Calculated properties

gaseous Me2SO2, name: dimethyl sulfone by binary-encounter-Bethe (BEB) theory on Hartree-Fock orbitals with an ωB97M-V threshold (remark: not checked against measurements) -> total electron ionization cross section at 100 eV 10.3 Å², total electron ionization cross section at 200 eV 8.64 Å², total electron ionization cross section at 500 eV 5.27 Å², total electron ionization cross section at 1000 eV 3.24 Å²
amorphous In-Ga-O with In:Ga = 1:5, Ga atom (bonded to 4 O at 1.84 to 1.94 Å), defect-free, quenched sample 2 by r2SCAN meta-GGA (remark: such values missed their lab check; a learned potential made the glass) -> NQCC C_Q for Ga-71 12.6 MHz, ηQ 0.85
one Cr atom on free-standing monolayer 1H-NbS2 with one S vacancy in the upper face, where it lands from below by rev-vdW-DF2 (remark: the spin state depends on the k-mesh) -> Hirshfeld atomic spin moment, Cr 2.78 μB, net spin moment 3.44 μB
Hf1 O4 Zr1 (Pc), V_Zr, polar orthorhombic phase, Hf and Zr in alternate (001) planes, charge -3, spin 1/2, about C1 symmetry, nucleus: Hf with 7 O at 2.01 to 2.31 Å, 4.17 Å from the atom with the most spin by r2SCAN on HSE06 geometries (remark: this charge is never the stable one; the isotropic part lacks core polarization) -> ¹⁷⁷Hf Fermi contact hyperfine interaction 18.3 MHz, axial hyperfine constant b of hafnium-177 with A∥ = a + 2b 3.43 MHz
amorphous 1:3:2 indium-gallium-zinc oxide, O atom (bonded to 1 Ga and 3 Zn; 3.99 Å from the defect) at an O vacancy holding one H (charge +1; as H on metal; the missing O was bonded to 1 In and 2 Ga; nearest metals Ga at 1.8 Å, In at 2.1 Å, Ga at 2.8 Å, Ga at 3.2 Å and Ga at 3.2 Å) by r2SCAN meta-GGA (remark: not checked against measurements; a learned potential made the glass; without the cell's charged background, about 0.2 eV higher per unit of positive charge; with the core hole its sign may differ) -> initial-state O 1s core-level binding energy shift relative to the O average in the defect-free film 0.47 eV, initial-state O 1s core-level binding energy shift relative to the same atom in the defect-free structure -0.12 eV
*OOH → *OH + *O over Cu(111) by harmonic transition-state theory on r2SCAN+rVV10//rev-vdW-DF2 (remark: the same calculation in rev-vdW-DF2 missed its lab check on barriers) -> lg(k_fwd/s⁻¹) at 200 °C 12.8, lg(k_fwd/s⁻¹) at 300 °C 12.8, lg(k_fwd/s⁻¹) at 400 °C 12.8, base-10 logarithm of the per-site reverse rate constant in s⁻¹ at 300 °C and unit coverages -12.6
B1 N1 (F-43m), As_B, neutral by DFT (PBEsol) (remark: from a small supercell, whose images affect the defect strongly) -> As–N interatomic distance (3 closest N neighbours) 1.81 Å, radial force constant kr between As and each of its 3 nearest N neighbours 18.9 eV/Å², distance between As and its 4th closest N neighbour 1.94 Å, k_stretch(As–N) for the 4th nearest N 6.2 eV/Å²
Te-doped InP (F-43m, 7.3×10²⁰ cm⁻³, 3.7% of P sites substituted), periodic array of neutral dopants, at the undoped r2SCAN+rVV10 lattice, no spin-orbit coupling by r2SCAN meta-GGA (remark: the same calculation in HSE06 missed its lab check; the sampled k-points may miss some valleys) -> Fermi level relative to the valence band maximum 2.014 eV, doping-induced increase in optical bandgap 1.025 eV, electron optical mass 0.275 m_e, bare plasma frequency ωp 1.91 eV
amorphous InGaZnO4, Ga atom (bonded to 4 O; 3.07 Å from the defect) at an O vacancy holding one H (charge +1; as H on metal; the missing O was bonded to 1 In, 1 Ga and 1 Zn; nearest metals Zn at 2.0 Å, Ga at 2.0 Å, In at 2.5 Å, Ga at 2.7 Å and Ga at 3.1 Å) by r2SCAN meta-GGA (remark: such values missed their lab check; a learned potential made the glass) -> NQCC C_Q for Ga-71 18.6 MHz, ηQ 0.36
α-quartz SiO2 (P3221), V_O, charge +2, atom: Si with 3 O at 1.54 to 1.56 Å, 2.2 Å from the defect by HSE06 ΔSCF on r2SCAN geometries (remark: such values missed their lab check; the frozen core may make Si's shifts 10 to 20% too large) -> change in silicon 2p binding energy from its perfect-crystal value 3.20 eV
Σ5 (310)[001] symmetrical tilt grain boundary of CsCl-type RuAl with interstitial nitrogen, 1.18 solute atoms per nm² by r2SCAN + Landauer transport (remark: this method missed its lab check on pure metals' clean boundaries; may not be converged) -> excess specific resistance relative to the clean boundary 0.24 fΩ m², AR 2.63 fΩ m², mean reflection coefficient for electrons 77.5 %, conductance per area from the Landauer formula 0.2949 ×10¹⁵ S/m²
gaseous BH2(iPr), name: isopropylborane by binary-encounter-Bethe (BEB) theory on Hartree-Fock orbitals with an ωB97M-V threshold (remark: not checked against measurements) -> total electron ionization cross section at 100 eV 10.5 Å², total electron ionization cross section at 200 eV 8.20 Å², total electron ionization cross section at 500 eV 4.75 Å², total electron ionization cross section at 1000 eV 2.87 Å²
neutral Se atom interacting with a neutral La atom in vacuum, lowest electronic state found, relative to the separate atoms by scalar-relativistic LDA (remark: not checked against measurements) -> E_int at R = 1.3 Å 66.30 eV, E_int at R = 1.4 Å 43.71 eV, E_int at R = 1.5 Å 27.82 eV, E_int at R = 1.6 Å 16.54 eV, E_int at R = 1.8 Å 3.305 eV, E_int at R = 2 Å -2.942 eV
hydroxylated monoclinic ZrO2(-111), with 4.5 bridging OH per nm², reaction EtOH → OEt* + H* (by O-H scission; EtOH = ethanol), 1.33 nm² cell by optB88-vdW//r2SCAN+rVV10 (remark: not checked against measurements) -> reaction energy to the adsorbed products, relative to the separated reactants -0.95 eV
β-Si3N4, C_Si-P_Si complex, charge 0, spin 1/2, about C1 symmetry by HSE06 hybrid DFT -> total carbon spin population 0.65 electrons, total nitrogen spin population 0.20 electrons, total phosphorus spin population 0.01 electrons, total silicon spin population 0.14 electrons
gas-phase abstraction Ir(EtCp)(cod) + OH → Ir(cyclo[CH2CH2CHCHCH2CHCHCH])(EtCp) + H2O, cod: 1,5-cyclooctadiene by PW6B95-D3(BJ)//ωB97X-D3(BJ) (remark: the same calculation in ωB97M-V missed its lab check on transition metals' reaction enthalpies) -> reaction enthalpy ΔHr (298 K) -111.6 kJ mol⁻¹